harmonic transition-state theory on optB88-vdW//rev-vdW-DF2 gives the step H$_2$* + O* → OH* + H* on the (0001) facet of Ru (remark: the same calculation in rev-vdW-DF2 missed its lab check on barriers) a log10(k$_f$/s⁻¹) at 200 °C, per site at unit coverages of 1.1, a log10(k$_f$/s⁻¹) at 300 °C, per site at unit coverages of 3.1, a log10(k$_f$/s⁻¹) at 400 °C, per site at unit coverages of 4.5 and a lg(k$_{rev}$/s⁻¹) at 300 °C, site-normalised, unit coverages of 4.3.
harmonic transition-state theory on rev-vdW-DF2 gives H$_2$O* → OH* + H* on Mo(321) (remark: this method missed its lab check on barriers) a 200 °C forward rate constant, log10(k/s⁻¹) of 10.4, a 300 °C forward rate constant, log10(k/s⁻¹) of 10.7, a 400 °C forward rate constant, log10(k/s⁻¹) of 11.0, a lg(k$_{rev}$/s⁻¹) at 300 °C, site-normalised, unit coverages of -4.5 and a log10 of the reactive sticking probability at 300 °C of 0.0.